transition-state theory on rev-vdW-DF2//r2SCAN+rVV10 run on bare W(110) slab, reaction Mo(CO)6 → Mo(CO)5* + CO* at a full inhibitor layer of bis(dimethylamino)dimethylsilane (bound by SiMe2(NMe2)2 → SiC4H12N* + C2H6N*; 1.3 per nm²), 1.48 nm² surface unit cell, gas-phase pressure of 10 Pa (remark: not checked against measurements; from a constrained structure, not a true saddle; other bonds change too; the inhibitors move aside, over an unknown barrier; the rate leaves out the wait in a deeper state, so may be far too fast; the top may be a constrained point on the way into the layer; with estimated vibrations) finished: log10 of the net rate per site in s⁻¹, ignoring competing reactions (150 °C) = -3.5, log10 of the net rate per site in s⁻¹, ignoring competing reactions (250 °C) = -3.3, log10 of the net rate per site in s⁻¹, ignoring competing reactions (350 °C) = -3.1
transition-state theory on ωB97M-V//r2SCAN+rVV10 run on amorphous SiO2 with 4.1 OH per nm², reaction O-H* + Ru(dmbd)(CO)3 → O-Ru(CO)3(dmbd·H)* (Ru(dmbd)(CO)3 = tricarbonyl(2,3-dimethylbutadiene)ruthenium) at a full inhibitor layer of (dimethylamino)trimethylsilane (bound by SiMe3(NMe2) + H* → SiC3H9* + C2H7N; 2.8 per nm²), less one molecule per cell,, 1.45 nm² cell, gas at 10 Pa (remark: not checked against measurements; one patch of a glass that a learned potential made; the product can fall back, so it assumes a further step that takes 1 s; the slab has a lower form; with estimated vibrations) finished: log10 of the net rate per site in s⁻¹, ignoring competing reactions (150 °C) = -23.3, log10 of the net rate per site in s⁻¹, ignoring competing reactions (250 °C) = -21.1, log10 of the net rate per site in s⁻¹, ignoring competing reactions (350 °C) = -20.3
transition-state theory on r2SCAN+rVV10 run on amorphous Si3N4 with 4.3 NH2 and 4.3 NH per nm², reaction N-H* + HfCl4 → N-HfCl3* + HCl at a full inhibitor layer of acetylacetone (enol) (bound by Hacac + NH2* → C5H7O2* + NH3; 3.4 per nm²), less one molecule per cell,, 1.16 nm² cell, gas at 10 Pa (remark: not checked against measurements; from a constrained structure, not a true saddle; its edge-sharing tetrahedra may be unusually reactive; one patch of a glass that a learned potential made; the separated products may be too high; the slab has a lower form; with estimated vibrations) finished: log10 of the net rate per site in s⁻¹, ignoring competing reactions (150 °C) = -8.0, log10 of the net rate per site in s⁻¹, ignoring competing reactions (250 °C) = -3.5, log10 of the net rate per site in s⁻¹, ignoring competing reactions (350 °C) = -2.2
transition-state theory on r2SCAN+rVV10 run on bare TiN(100) surface, reaction SiMe2(tBu)(NMe2) → C8H20NSi* + H* (by C-H scission, on the surface's metal atoms; SiMe2(tBu)(NMe2) = (tert-butyl)(dimethylamino)dimethylsilane), 1.16 nm² surface unit cell, gas-phase pressure of 10 Pa (remark: this method missed its lab check on sticking probabilities; assumes that the H is carried off; with estimated vibrations) finished: log10 of the net rate per site in s⁻¹, ignoring competing reactions (150 °C) = -10.6, log10 of the net rate per site in s⁻¹, ignoring competing reactions (250 °C) = -9.2, log10 of the net rate per site in s⁻¹, ignoring competing reactions (350 °C) = -8.1, log10 of the net rate per site in s⁻¹, ignoring competing reactions (450 °C) = -7.4
transition-state theory on optB88-vdW//r2SCAN+rVV10 run on amorphous Al2O3 film surface with an areal OH density of 7.2/nm², reaction [CHO2]* + MoO2Cl2 → Cl* + [CHO2]MoO2Cl* at a full inhibitor layer of HCOOH (bound by HCOOH + OH* → CHO2* + H2O; 4.5 per nm²), 1.11 nm² surface unit cell, gas-phase pressure of 10 Pa (remark: not checked against measurements; an unconfirmed saddle; one patch of a glass that a learned potential made; other bonds change too; the product can fall back, so it assumes a further step that takes 1 s; the slab has a lower form; with estimated vibrations) finished: log10 of the net rate per site in s⁻¹, ignoring competing reactions (250 °C) = -9.0, log10 of the net rate per site in s⁻¹, ignoring competing reactions (400 °C) = -10.1, log10 of the net rate per site in s⁻¹, ignoring competing reactions (550 °C) = -10.9
transition-state theory on optB88-vdW//r2SCAN+rVV10 run on bare Ru(0001) slab, reaction Hf(OtBu)4 → C16H35HfO4* + H* (by C-H scission; Hf(OtBu)4 = tetrakis(tert-butoxo)hafnium) at a full inhibitor layer of butylphosphonic acid (bound by BuPO3H2 → PC4H10O3* + ½ H2; 5.7 per nm²), 1.57 nm² surface unit cell, gas-phase pressure of 10 Pa (remark: not checked against measurements; a surface atom is drawn up, over an unknown barrier; from a constrained structure, not a true saddle; its electronic state is in doubt; the final products' energy is unknown; the reference layer relaxed to a lower form; with estimated vibrations) finished: log10 of the net rate per site in s⁻¹, ignoring competing reactions (150 °C) = -96.0, log10 of the net rate per site in s⁻¹, ignoring competing reactions (250 °C) = -78.7, log10 of the net rate per site in s⁻¹, ignoring competing reactions (350 °C) = -67.0
transition-state theory on rev-vdW-DF2//r2SCAN+rVV10 run on bare Mo(110) slab, reaction Mo(NtBu)2(NMe2)2 → Mo(NtBu)2(NMe2)* + NMe2* (Mo(NtBu)2(NMe2)2 = bis(tert-butylimido)bis(dimethylamido)molybdenum) at a full inhibitor layer of bis(dimethylamino)dimethylsilane (bound by SiMe2(NMe2)2 → SiC6H17N2* + ½ H2; 2.0 per nm²), 1.54 nm² surface unit cell, gas-phase pressure of 10 Pa (remark: not checked against measurements; a higher saddle may lie on the way; a product has no bond to the surface, and might desorb; an unconfirmed saddle; the inhibitors move aside, over an unknown barrier; with estimated vibrations) finished: log10 of the net rate per site in s⁻¹, ignoring competing reactions (150 °C) = -41.0, log10 of the net rate per site in s⁻¹, ignoring competing reactions (250 °C) = -34.6, log10 of the net rate per site in s⁻¹, ignoring competing reactions (350 °C) = -30.2
transition-state theory on r2SCAN+rVV10 run on amorphous HfO2 film surface with an areal OH density of 6.7/nm², reaction O-H* + HfCpCl3 → O-Hf(C5H5)Cl2* + HCl (HfCpCl3 = trichloro(cyclopentadienyl)hafnium), 1.19 nm² surface unit cell, gas-phase pressure of 10 Pa (remark: this method missed its lab check on sticking probabilities; from a constrained structure, not a true saddle; one patch of a glass that a learned potential made; with estimated vibrations) finished: log10 of the net rate per site in s⁻¹, ignoring competing reactions (150 °C) = -0.9, log10 of the net rate per site in s⁻¹, ignoring competing reactions (250 °C) = 1.7, log10 of the net rate per site in s⁻¹, ignoring competing reactions (350 °C) = 3.3, log10 of the net rate per site in s⁻¹, ignoring competing reactions (450 °C) = 3.9
transition-state theory on rev-vdW-DF2//r2SCAN+rVV10 run on amorphous Ta2O5 film surface with an areal OH density of 4.7/nm², reaction [C4H9S]* + HfCl4 → Cl* + [C4H9S]HfCl3* at a full inhibitor layer of butanethiol (bound by BuSH + OH* → C4H9S* + H2O; 3.1 per nm²), less one molecule per cell,, 1.27 nm² surface unit cell, gas-phase pressure of 10 Pa (remark: not checked against measurements; an unconfirmed saddle; one patch of a glass that a learned potential made; the product can fall back, so it assumes a further step that takes 1 s; the slab has a lower form; with estimated vibrations) finished: log10 of the net rate per site in s⁻¹, ignoring competing reactions (150 °C) = -0.6, log10 of the net rate per site in s⁻¹, ignoring competing reactions (250 °C) = -0.5, log10 of the net rate per site in s⁻¹, ignoring competing reactions (350 °C) = -1.1
transition-state theory on rev-vdW-DF2//r2SCAN+rVV10 run on bare Cu(111), reaction HfCp(NMe2)3 → C11H22HfN3* + H* (by C-H scission; HfCp(NMe2)3 = (cyclopentadienyl)tris(dimethylamido)hafnium) at a full inhibitor layer of 1,2,4-triazole (bound by triazole → C2H2N3* + ½ H2; 5.4 per nm²), less one molecule per cell,, 1.48 nm² cell, gas at 10 Pa (remark: not checked against measurements; assumes that the H is carried off; the inhibitors move aside, over an unknown barrier; with estimated vibrations) finished: log10 of the net rate per site in s⁻¹, ignoring competing reactions (150 °C) = 2.6, log10 of the net rate per site in s⁻¹, ignoring competing reactions (250 °C) = 1.6, log10 of the net rate per site in s⁻¹, ignoring competing reactions (350 °C) = 1.0